Relaxed structures from a DFT study of the aqueous cleavage of the Si-H bond of Si(OH)-H on an edge of a ten-atom cage cut from silicon and capped with H, as on a (100) face (a cluster model of silicon) by HF with H3O⁺; 3 further explicit waters, its parts already together

They can include metastable forms and fragments. Learned potentials proposed many of the starting structures.

The reactants' complex (1 F, 26 H, 5 O and 10 Si atoms, charge +1, singlet), relaxed in B3LYP-D4 in a continuum of water:
42
pbc="F F F"
O 0.797 1.689 -1.403
Si 0.159 0.137 -1.544
H 0.77 -0.383 -2.794
Si -2.181 0.141 -1.747
Si -2.858 -2.072 -2.163
Si -2.22 -3.466 -0.385
Si -3.21 -2.698 1.6
Si -2.524 -0.493 2.028
Si -3.188 0.877 0.242
Si -0.187 -0.439 2.247
Si 0.815 -1.208 0.269
Si 0.115 -3.412 -0.143
F 4.128 2.913 0.653
O 2.298 3.075 2.147
O 0.085 3.307 0.625
O 4.214 -0.38 -1.947
O 3.343 1.999 -1.604
H 0.483 2.274 -0.661
H -2.587 1.018 -2.884
H -4.338 -2.111 -2.326
H -2.245 -2.555 -3.432
H -2.663 -4.862 -0.665
H -2.813 -3.579 2.733
H -4.694 -2.748 1.478
H -3.155 -0.006 3.289
H -4.669 0.837 0.097
H -2.798 2.289 0.519
H 0.227 -1.305 3.387
H 0.264 0.948 2.544
H 2.302 -1.163 0.399
H 0.767 -3.924 -1.38
H 0.524 -4.289 0.989
H -0.079 4.216 0.322
H 1.456 3.163 1.621
H 2.2 2.261 2.668
H 3.302 2.971 1.336
H 5.181 -0.442 -2.025
H -0.729 3.042 1.084
H 3.984 -0.937 -1.185
H 3.728 1.051 -1.729
H 3.671 2.356 -0.721
H 2.325 1.907 -1.539

The products' complex (1 F, 26 H, 5 O and 10 Si atoms, charge +1, singlet), relaxed in B3LYP-D4 in a continuum of water:
42
pbc="F F F"
O 0.654 1.92 -1.556
Si -0.832 1.214 -1.465
H 2.665 -0.798 3.047
Si -0.744 -1.096 -1.898
Si -2.947 -1.909 -1.875
Si -3.942 -1.438 0.2
Si -2.696 -2.477 1.898
Si -0.498 -1.653 1.897
Si 0.501 -2.099 -0.179
Si -0.543 0.662 2.283
Si -1.799 1.729 0.61
Si -3.988 0.878 0.589
F -1.76 1.899 -2.634
O 2.558 0.823 -3.07
O 2.062 3.18 0.372
O 3.599 1.331 1.062
O 4.184 0.021 -1.002
H 1.482 2.784 -0.327
H -0.098 -1.33 -3.222
H -2.942 -3.381 -2.101
H -3.726 -1.275 -2.974
H -5.338 -1.964 0.206
H -3.329 -2.213 3.22
H -2.681 -3.951 1.681
H 0.287 -2.318 2.977
H 0.551 -3.571 -0.403
H 1.896 -1.583 -0.199
H -1.164 0.934 3.609
H 0.842 1.204 2.301
H -1.801 3.207 0.81
H -4.78 1.561 -0.471
H -4.641 1.147 1.9
H 2.988 1.425 -3.7
H 1.465 3.444 1.091
H 1.348 1.542 -2.166
H 2.223 0.087 -3.609
H 2.929 2.108 0.806
H 3.156 0.741 1.7
H 3.82 0.768 0.202
H 4.008 -0.923 -0.857
H 3.61 0.279 -1.764
H 3.418 -0.906 3.01

The reactants' complex (1 F, 26 H, 5 O and 10 Si atoms, charge +1, singlet), relaxed in B3LYP-D4 in a continuum of water:
42
pbc="F F F"
O -2.193 -0.033 -0.838
Si -0.927 -0.639 0.207
H -1.354 -2.023 0.502
Si 0.978 -0.394 -1.142
Si 2.997 -0.566 0.04
Si 2.937 0.869 1.895
Si 2.816 3.062 1.06
Si 0.851 3.335 -0.199
Si 0.834 1.799 -1.977
Si -0.989 2.974 1.215
Si -0.906 0.785 2.065
Si 1.08 0.506 3.284
F 0.899 -2.569 1.701
O -4.355 0.882 0.079
O -2.415 -1.371 -2.919
O -1.26 -3.725 -2.074
O 0.858 -4.039 -0.27
H -2.337 -0.557 -1.753
H 0.926 -1.367 -2.268
H 3.324 -1.966 0.409
H 4.072 -0.08 -0.871
H 4.188 0.713 2.693
H 2.823 4.039 2.184
H 4.004 3.337 0.205
H 0.791 4.724 -0.741
H -0.406 1.964 -2.784
H 1.998 2.068 -2.867
H -2.265 3.177 0.475
H -0.952 3.946 2.343
H -2.1 0.508 2.914
H 1.128 -0.826 3.94
H 1.092 1.541 4.356
H 0.878 -3.164 0.902
H -3.091 0.333 -0.457
H -4.588 0.471 0.928
H -4.242 1.827 0.28
H 0.115 -3.888 -0.905
H -1.877 -0.991 -3.634
H -1.019 -4.276 -2.838
H -1.99 -4.208 -1.651
H -1.994 -2.243 -2.701
H 1.67 -3.933 -0.791

An intermediate (1 F, 26 H, 5 O and 10 Si atoms, charge +1, singlet), relaxed in B3LYP-D4 in a continuum of water:
42
pbc="F F F"
O 2.443 0.492 0.889
Si 0.726 -0.952 0.749
H 1.188 -1.273 2.114
Si -0.601 0.93 0.264
Si 0.587 2.553 -0.943
Si 1.541 1.585 -2.856
Si -0.208 0.784 -4.206
Si -1.435 -0.846 -3.041
Si -2.338 0.149 -1.113
Si 0.012 -2.625 -2.526
Si 1.758 -1.852 -1.158
Si 2.953 -0.22 -2.346
F -0.597 -2.114 0.805
O 1.816 2.042 2.947
O -2.471 0.098 3.648
O 0.248 0.384 4.461
O -2.675 -2.011 2.295
H 3.293 0.064 1.081
H -1.176 1.531 1.5
H -0.373 3.603 -1.391
H 1.616 3.223 -0.105
H 2.308 2.62 -3.611
H -1.104 1.91 -4.592
H 0.347 0.196 -5.458
H -2.543 -1.344 -3.909
H -3.205 1.287 -1.531
H -3.199 -0.822 -0.382
H 0.565 -3.164 -3.801
H -0.735 -3.727 -1.86
H 2.654 -2.987 -0.787
H 3.43 -0.813 -3.629
H 4.153 0.233 -1.594
H -1.858 -2.08 1.709
H 1.303 2.815 2.663
H 2.273 1.105 1.664
H 1.193 1.499 3.495
H -2.706 0.881 3.12
H -3.073 0.105 4.412
H 0.635 -0.49 4.296
H -0.684 0.297 4.172
H -2.612 -1.122 2.852
H -3.449 -1.943 1.703

An intermediate (1 F, 26 H, 5 O and 10 Si atoms, charge +1, singlet), relaxed in B3LYP-D4 in a continuum of water:
42
pbc="F F F"
O 0.299 1.998 -1.744
Si 0.71 0.315 -1.633
H 1.357 -0.362 -2.792
Si -1.522 -0.374 -2.445
Si -1.788 -2.696 -2.668
Si -1.649 -3.697 -0.554
Si -3.334 -2.867 0.854
Si -3.197 -0.525 0.968
Si -3.381 0.348 -1.2
Si -1.091 0.067 1.813
Si 0.658 -0.75 0.474
Si 0.431 -3.085 0.332
F 2.391 0.973 -1.241
O 3.585 1.895 0.769
O 1.609 3.266 1.85
O 4.561 0.046 2.226
O 1.328 3.948 -0.651
H -0.623 2.214 -1.949
H -1.741 0.172 -3.829
H -3.087 -3.047 -3.314
H -0.712 -3.271 -3.528
H -1.751 -5.184 -0.643
H -3.193 -3.46 2.214
H -4.672 -3.264 0.332
H -4.269 -0.006 1.869
H -4.689 -0.059 -1.792
H -3.399 1.839 -1.107
H -0.933 -0.468 3.196
H -0.988 1.554 1.915
H 1.912 -0.517 1.251
H 1.524 -3.651 -0.51
H 0.595 -3.654 1.702
H 1.802 3.957 2.505
H 2.883 2.378 1.3
H 3.977 1.132 1.343
H 3.114 1.5 -0.039
H 5.43 -0.258 1.916
H 0.852 2.764 2.2
H 3.988 -0.738 2.187
H 0.742 4.714 -0.789
H 0.891 3.085 -1.135
H 1.377 3.767 0.344
